compound; space group; system; functional; remark; result
lithium orthothiophosphate (Li3PS4); Pmn2_1; Sb-on-S substitution (site 1 of 3), 1 in 16; PBEsol; -; "total spin magnetic moment of the cell 1 μ_B; max. atomic spin moment ms 0.289 μ_B"
Au7In2Ga2; C2/m; -; HSE06; -; theoretical E_gap 0.00 eV
Yb-Pd-Pb compound YbPdPb; P-62m; Zr-on-Yb substitution, 1 in 9; r2SCAN; -; "a-axis length 7.844 Å; c-axis length 3.773 Å; average of the 11 shortest interatomic distances from the doping site 3.102 Å; change in average atomic volume -1.294 %"
Ga2AlPAs2; C2; Pb-on-Ga substitution (next to 3 As and 1 P), 1 in 12; LDA; -; "theoretical widest DOS gap near the Fermi level EF 0.541 eV; theoretical E_LUMO − E_HOMO 0.000 eV"
silicon dioxide (SiO2); Cmc2_1; N-on-O substitution (site 2 of 5), 1 in 16; PBEsol; -; substitutional energy 5.31 eV
K2PtH4 (potassium platinum hydride); P4_2/mnm; (100) surface plane, 5.6 Å film; r2SCAN; -; electron affinity 1.29 eV
Hf-Zr-Zn compound HfZrZn4; -; film with its surfaces parallel to the (100) planes, about 8 Å thick ({11-20} on the underlying hexagonal axes), with Li for the outermost Zn; HSE06; doubtful: this k-mesh is coarse for a metal; work function φ 4.02 eV
BaCa2Au2; Cmc21; (110) surface, 8.3 Å film; HSE06; -; theoretical E_gap 0.00 eV